Calculated properties

compound  space group  theory  magnetization M [Bohr magnetons per atom]  measured
GaNbCo₂  Fm-3m, cubic  r2SCAN  0.5  saturation moment per atom = 0.347 μB (L2_1)